Simulation summary

According to TASK on r2SCAN+rVV10 geometries, the short-circuited W(110)/Pca2_1-Hf0.5Zr0.5O2(001)/W(110) heterostructure (8 cation planes thick, ordered alloy, bcc W strained to fit the film, abrupt single-domain model, polarization counted from cubic fluorite, with Ta in place of all the outermost cations and 1/2 O added for each outermost cation at its top interface, at the bottom electrode) (remark: the same calculation in r2SCAN+rVV10 missed its lab check; includes any change in the interface's bonding) has a change in electron Schottky barrier height on polarization reversal (P away from minus toward the electrode) of -0.59 eV.
According to LDA on r2SCAN+rVV10 geometries, a short-circuited Mo(110)/wurtzite Al0.67Sc0.33N(0001)/Mo(110) capacitor (8 cation planes thick, ordered alloy with zigzag chains of the rarer cation, bcc Mo strained to fit the film, single domain, with Mg in place of all the outermost cations at its top interface, at the bottom electrode) (remark: the same calculation in r2SCAN+rVV10 missed its lab check; an interface reacted; includes any change in the interface's bonding) has a change in electron Schottky barrier height on polarization reversal (P away from minus toward the electrode) of -0.45 eV.